First-principles data

CaIF (P4/nmm) by r2SCAN -> density 4.13 g/cm³, energy relative to competing phases -1 meV/atom, E<sub>coh</sub> 4.46 eV per atom
Lu<sub>2</sub>BeSi (P2<sub>1</sub>/m), spin polarisation off by r2SCAN -> density 8.21 g/cm³, E<sub>coh</sub> 4.79 eV per atom, DOS at E<sub>F</sub> 0.691 per eV per atom
Li<sub>2</sub>SnTe<sub>3</sub> (Cc) by r2SCAN -> density 4.34 g/cm³, energy relative to competing phases -1 meV/atom, E<sub>coh</sub> 2.89 eV per atom
NaSrP<sub>3</sub>O<sub>9</sub> (P-1) by r2SCAN+rVV10 -> density 3.20 g/cm³, energy relative to competing phases -2 meV/atom, E<sub>coh</sub> 5.48 eV per atom
ilmenite NaSbO3 (R-3) by r2SCAN -> density 4.94 g/cm³, E<sub>coh</sub> 4.22 eV per atom; vs measured: density = 4.82 g/cm³ (brizziite, specific gravity)
Li<sub>4</sub>Sr<sub>3</sub>Ge<sub>2</sub>N<sub>6</sub> (C2/m) by r2SCAN -> density 4.46 g/cm³, energy relative to competing phases -14 meV/atom, E<sub>coh</sub> 3.94 eV per atom
BaSrMgAs2 (Cmc21) by r2SCAN+rVV10 -> density 4.40 g/cm³, energy relative to competing phases -23 meV/atom, E<sub>coh</sub> 3.72 eV per atom
ZnGa<sub>2</sub>GeAs<sub>4</sub> (I-42m) by r2SCAN -> density 5.29 g/cm³, energy relative to competing phases 1 meV/atom, E<sub>coh</sub> 3.15 eV per atom
ThP<sub>2</sub> (Pnma) by r2SCAN -> density 7.39 g/cm³, energy relative to competing phases 29 meV/atom, E<sub>coh</sub> 5.48 eV per atom, DOS at E<sub>F</sub> 0.11 per eV per atom
Zr2ReIn (P4/mmm) by r2SCAN -> density 10.03 g/cm³, energy relative to competing phases 15 meV/atom, E<sub>coh</sub> 5.72 eV per atom, DOS at E<sub>F</sub> 0.26 per eV per atom
Mn<sub>2</sub>ZnGa (P4/mmm) by revTPSS -> density 7.94 g/cm³, DOS at E<sub>F</sub> 0.50 per eV per atom
LiAu<sub>4</sub>F<sub>5</sub> (I4) by r2SCAN+rVV10 -> density 11.48 g/cm³, energy relative to competing phases 270 meV/atom, E<sub>coh</sub> 3.17 eV per atom